Computed values

Task: estimate the DFT-r2SCAN result for a (100) slab of silver ruthenium telluride (AgRuTe₄) [P2/m, no. 10].
Answer: surface energy 0.38 J/m2

Q: What does r2SCAN, against HSE06's band edges give for P on S's site in CaGa2S4 [P21/c]?
A: The defect's donor level, below the conduction-band bottom is 2.41 eV, the defect's acceptor level, above the valence-band top is 1.65 eV, the defect's deepest level, from the nearer band edge is 1.65 eV, the peak of the defect's emission is 1.41 eV and the defect's classical barrier to capture is 1.05 eV.

Q: What does G0W0@r2SCAN, before the exciton give for calcium magnesium sulfide (CaMgS₂) [R3̄m, no. 166]?
A: The calculated band gap by G0W0, before the exciton is 4.80 eV.

Q: What does r2SCAN+U give for Cu₂Ge₃O₈ [C2/m, no. 12]?
A: The shear modulus is 79 GPa and the Young's modulus is 205 GPa.

Task: estimate the band alignment (HSE06, as a correction to r2SCAN+rVV10) result for a (101) slab of zirconium vanadium oxide (ZrVO₄) [P2/c, no. 13] (against: CdTe).
Answer: barrier for electrons from CdTe by HSE06 0.96 eV, barrier for holes from CdTe by HSE06 -0.17 eV and limiting barrier from CdTe by HSE06 -0.17 eV

Q: What does DFT-r2SCAN give for LuVO₃ perovskite?
A: The shear modulus is 95 GPa and the Young's modulus is 246 GPa.

Task: estimate the DFT-r2SCAN result for a (100) slab of potassium copper phosphide (K₂CuP) [Cmcm, no. 63].
Answer: ionization energy 1.46 eV

Q: What does r2SCAN, against HSE06's band edges give for Ag replacing Cd (AgCd) in cadmium beryllium oxide (Cd₃BeO₄) [Pmn2₁, no. 31]?
A: The defect's donor level, below the conduction-band bottom is 1.31 eV, the defect's acceptor level, above the valence-band top is 1.40 eV and the defect's deepest level, from the nearer band edge is 0.52 eV.

Q: What does RPBE give for a (001) slab of intermetallic Fe₄Zn [Fmmm, no. 69]?
A: The adsorption energy of O by RPBE is -0.69 eV, the adsorption energy of C by RPBE is 1.05 eV and the adsorption energy of C less that of O by RPBE is 1.741 eV.

Q: What does r2SCAN+rVV10 give for a (100) slab of barium phosphide (Ba₃P₄) [Fdd2, no. 43]?
A: The surface energy is 0.58 J/m2.

Task: estimate the DFT-r2SCAN result for DyUN2 [R-3m].
Answer: density 12.09 g/cm³, energy above competing phases 12 meV/atom and states at Fermi level 0.38 per eV per atom

Task: estimate the DFT-r2SCAN result for strontium manganese oxide (SrMn₄O₈) [P2₁/c, no. 14] (remark: the magnetic order is undecided).
Answer: largest atomic moment 3.17 μB, magnetisation 0.23 T and lead of parallel spins over the best other order -33 meV per magnetic atom